First-principles data

Q: What does hybrid DFT (HSE06) give for RbK4Br5 (space group Immm)?
A: The computed direct band gap is 5.63 eV, the computed E_gap with SO coupling is 5.46 eV and the computed direct band gap with SOC is 5.46 eV.

Q: What does DFT (r2SCAN) give for TaZnAl (space group #38)?
A: The shear modulus μ is 118 GPa, the Young's modulus (Y) is 287 GPa, the negative ratio of transverse to axial strain is 0.22, the volumetric mass density is 10.1 g/cm3, the bulk modulus −V(∂P/∂V) is 168 GPa and the universal anisotropic index is 0.03.